First-principles data

[r2SCAN] amorphous InGaZnO4 (a-InGaZnO4), O atom (bonded to 1 In, 2 Ga and 1 Zn; 3.61 Å from the defect) at interstitial H (charge -1; as H on metal; nearest metals Zn at 1.7 Å, Ga at 1.7 Å, Ga at 3.1 Å, In at 3.4 Å and In at 3.4 Å) (remark: not checked against measurements; a learned potential made the glass; usually not the lowest form at this charge; includes a lasting rearrangement of the glass; without the cell's charged background, about 0.2 eV higher per unit of positive charge; with the core hole its sign may differ): initial-state contribution to the O 1s binding energy shift from the average over O atoms in the defect-free film = 0.52 eV, ΔE_B(O 1s, initial state) with respect to the same site in the defect-free cell = -0.48 eV